First-principles data

Crystal; Case; Functional; Remark; Result
amorphous oxide of In and Ga in the atomic ratio 3:1; "In atom (bonded to 5 O; 2.90 Å from the defect) at interstitial H (charge +1; as a hydroxyl; nearest metals In at 2.5 Å, In at 2.7 Å, In at 2.7 Å, In at 2.9 Å and In at 3.0 Å)"; LAK on r2SCAN geometries; "such values missed their lab check, which had only other elements; a learned potential made the glass; includes a lasting rearrangement of the glass"; ¹¹⁵In C_Q 243 MHz
low-density a-InGaZnO4 model with ρ = 5.53 g·cm⁻³; In atom (bonded to 5 O at 2.04 to 2.24 Å), pristine structure from quench run 4; LAK on r2SCAN geometries; "such values missed their lab check, which had only other elements; a learned potential made the glass; the sign means little, as η is near 1"; ¹¹⁵In C_Q -379 MHz
amorphous mixed oxide of indium, gallium and zinc in the atomic proportions 5:1:3; In atom (bonded to 5 O at 2.08 to 2.24 Å) (the lower in coupling of 2 such), pristine structure from quench run 2; LAK on r2SCAN geometries; "such values missed their lab check, which had only other elements; a learned potential made the glass; the sign means little, as η is near 1"; ¹¹⁵In C_Q -270 MHz
amorphous mixed oxide of indium, gallium and zinc in the atomic proportions 1:1:4; "In atom (bonded to 5 O; 3.69 Å from the defect) at an O vacancy holding two H (charge 0; as two H on metals; the missing O was bonded to 2 Ga and 1 Zn; nearest metals Zn at 1.9 Å, Ga at 1.9 Å, Ga at 2.1 Å, Ga at 3.0 Å and Ga at 3.1 Å)"; HSE06 on r2SCAN geometries; "such values missed their lab check, which had only other elements; a learned potential made the glass; includes a lasting rearrangement of the glass"; ¹¹⁵In C_Q -210 MHz
non-crystalline In2O3; In atom (bonded to 6 O at 2.09 to 2.41 Å), pristine structure from quench run 1; r2SCAN with semicore states; "such values missed their lab check, which had only other elements; a learned potential made the glass"; ¹¹⁵In C_Q 280 MHz
amorphous oxide of In and Zn in the atomic ratio 5:1; In atom (bonded to 6 O at 2.10 to 2.36 Å), pristine structure from quench run 1; LAK on r2SCAN geometries; "such values missed their lab check, which had only other elements; a learned potential made the glass"; ¹¹⁵In C_Q 188 MHz
amorphous In-Ga-Zn oxide (In:Ga:Zn = 5:1:6); "In atom (bonded to 5 O; to 6 O without the defect; 3.30 Å from the defect) at an O vacancy (charge 0; the missing O was bonded to 2 In and 1 Ga; nearest metals Ga at 1.5 Å, In at 1.8 Å, Zn at 3.2 Å, In at 3.3 Å and Zn at 3.4 Å)"; r²SCAN; "such values missed their lab check, which had only other elements; a learned potential made the glass; includes a lasting rearrangement of the glass"; "¹¹⁵In C_Q -291 MHz; EFG tensor asymmetry 0.70"
amorphous mixed oxide of indium, gallium and zinc in the atomic proportions 4:1:1; "In atom (neighbours O at 2.11, 2.15, 2.17, 2.21 and 2.27 Å; nearest metal Ga at 3.29 Å; 2.17 Å from the defect) at an O vacancy (charge +2; the missing O was bonded to 3 In and 1 Ga; nearest metals In at 2.2 Å, Ga at 2.2 Å, In at 2.4 Å, In at 2.7 Å and Zn at 3.0 Å)"; HSE06 on r2SCAN geometries; "such values missed their lab check, which had only other elements; a learned potential made the glass; includes a lasting rearrangement of the glass"; "¹¹⁵In C_Q -138 MHz; EFG tensor asymmetry 0.32"
amorphous mixed oxide of indium, gallium and zinc in the atomic proportions 10:1:1; "In atom (bonded to 6 O; 2.53 Å from the defect) at interstitial H (charge -1; as a hydroxyl; nearest metals In at 2.4 Å, In at 2.5 Å, In at 2.5 Å, In at 2.6 Å and In at 3.1 Å)"; r²SCAN; "such values missed their lab check, which had only other elements; a learned potential made the glass; it may ionize in a larger cell; metals trap two of the electrons, and in HSE06 such forms are almost never as stable as charge +1; includes a lasting rearrangement of the glass"; "¹¹⁵In C_Q -159 MHz; EFG tensor asymmetry 0.34"
amorphous In-Ga-Zn oxide (In:Ga:Zn = 3:2:1); "In atom (bonded to 5 O and 1 H; to 6 O without the defect; 1.95 Å from the defect) at interstitial H (charge -1; as H on metal; nearest metals Ga at 1.8 Å, In at 2.0 Å, Zn at 2.4 Å, In at 2.5 Å and Ga at 2.8 Å)"; HSE06 on r2SCAN geometries; "such values missed their lab check, which had only other elements; a learned potential made the glass; usually not the lowest form at this charge; includes a lasting rearrangement of the glass; the sign means little, as η is near 1"; ¹¹⁵In C_Q 213 MHz
amorphous mixed oxide of indium, gallium and zinc in the atomic proportions 1:3:2; In atom (bonded to 5 O at 2.05 to 2.35 Å), pristine structure from quench run 4; LAK on r2SCAN geometries; "such values missed their lab check, which had only other elements; a learned potential made the glass"; ¹¹⁵In C_Q 186 MHz
amorphous oxide of In and Zn in the atomic ratio 2:1; "In atom (neighbours O at 2.02, 2.08, 2.16 and 2.18 Å; H at 1.85 Å; nearest metal In at 3.17 Å; 1.85 Å from the defect) at an O vacancy holding one H (charge -1; as H on metal; the missing O was bonded to 3 In; nearest metals In at 1.5 Å, In at 2.1 Å, In at 2.4 Å, Zn at 2.4 Å and In at 3.6 Å)"; HSE06 on r2SCAN geometries; "such values missed their lab check, which had only other elements; a learned potential made the glass; it may ionize in a larger cell; metals trap two of the electrons, and in HSE06 such forms are almost never as stable as charge +1; includes a lasting rearrangement of the glass"; "¹¹⁵In C_Q 236 MHz; EFG tensor asymmetry 0.69"
amorphous mixed oxide of indium, gallium and zinc in the atomic proportions 4:2:3; "In atom (bonded to 6 O; 3.76 Å from the defect) at interstitial H (charge -1; as a hydroxyl; nearest metals In at 2.6 Å, In at 2.7 Å, In at 3.0 Å, Zn at 3.0 Å and In at 3.2 Å)"; HSE06 on r2SCAN geometries; "such values missed their lab check, which had only other elements; a learned potential made the glass; metals trap two of the electrons, and in HSE06 such forms are almost never as stable as charge +1"; ¹¹⁵In C_Q -218 MHz
amorphous oxide of In and Zn in the atomic ratio 1:3; "In atom (bonded to 5 O; 3.75 Å from the defect) at an O vacancy (charge +2; the missing O was bonded to 1 In and 4 Zn; nearest metals Zn at 2.0 Å, Zn at 2.0 Å, In at 2.3 Å, Zn at 2.8 Å and Zn at 2.9 Å)"; HSE06 on r2SCAN geometries; "such values missed their lab check, which had only other elements; a learned potential made the glass"; ¹¹⁵In C_Q -187 MHz
amorphous mixed oxide of indium, gallium and zinc in the atomic proportions 2:1:1; "In atom (bonded to 5 O; 2.87 Å from the defect) at interstitial H (charge +1; as a hydroxyl; nearest metals Zn at 2.5 Å, In at 2.6 Å, In at 2.7 Å, In at 2.9 Å and In at 3.2 Å)"; r²SCAN; "such values missed their lab check, which had only other elements; a learned potential made the glass"; "¹¹⁵In C_Q -180 MHz; EFG tensor asymmetry 0.61"
amorphous oxide of In and Zn in the atomic ratio 1:2; "In atom (bonded to 6 O; 3.90 Å from the defect) at an O vacancy holding one H (charge +1; as H on metal; the missing O was bonded to 1 In and 2 Zn; nearest metals Zn at 1.9 Å, In at 2.0 Å, Zn at 2.0 Å, In at 3.2 Å and Zn at 3.3 Å)"; HSE06 on r2SCAN geometries; "such values missed their lab check, which had only other elements; a learned potential made the glass"; ¹¹⁵In C_Q -127 MHz